DFT results

AuBeSb (space group Cmc21, no. 36) by MS2 -> DOS near EF (about ±0.4 eV) 0.161 states/eV per atom
Ta2WTiSi4 (space group Pmm2, no. 25), neutral tantalum-on-titanium antisite (Ta_Ti), 32-atom cell by PBEsol -> DOS near EF (about ±0.4 eV) 0.453 states/eV per atom
Ca2Y2CAs2 (space group P-6m2), N substituting for C, 1 in 4 by r2SCAN (remark: doubtful: the average over energy may be far from the value at the Fermi level itself, and can even change the other way) -> DOS near EF (about ±0.4 eV) 0.154 states/eV per atom
MoAl12 (space group Im-3) by LDA -> DOS near EF (about ±0.4 eV) 0.331 states/eV per atom
HfTiC2 (space group P4/mmm, no. 123) by rev-vdW-DF2 -> DOS near EF (about ±0.4 eV) 0.151 states/eV per atom
CsCl-type VMn by SCAN (remark: doubtful: the average over energy may be far from the value at the Fermi level itself, and can even change the other way) -> DOS near EF (about ±0.4 eV) 0.349 states/eV per atom
Ti3VC2N2 (space group R3m, no. 160) by PBEsol -> DOS near EF (about ±0.4 eV) 0.399 states/eV per atom
InMnO3 (space group P63/mmc, no. 194), tin on the manganese site (Sn_Mn), 25% Sn by PBEsol (remark: not the ground state; doubtful) -> DOS near EF (about ±0.4 eV) 0.170 states/eV per atom, spin polarisation near the Fermi level 19.28 %
Fe4CoPdNi2 (space group Amm2, no. 38) by vdW-DF -> DOS near EF (about ±0.4 eV) 0.970 states/eV per atom, spin polarisation near the Fermi level -54.64 %, largest atomic spin magnetic moment 2.669 μB
BaSrNb2O6 (space group P4/mmm, no. 123) by revPBE (remark: doubtful) -> DOS near EF (about ±0.4 eV) 0.248 states/eV per atom
TaNb2AlCN3 (space group Pmm2, no. 25) by r2SCAN -> DOS near EF (about ±0.4 eV) 0.324 states/eV per atom
post-perovskite CaRhO3, nitrogen on the oxygen site (N_O) (4-fold site), 16.7% N by SCAN (remark: doubtful: the run may have ended in a false, metastable or unconverged electronic or spin state) -> DOS near EF (about ±0.4 eV) 0.338 states/eV per atom, net magnetic moment of the simulation cell (spin only) 0.000 μB, largest atomic spin magnetic moment 0.000 μB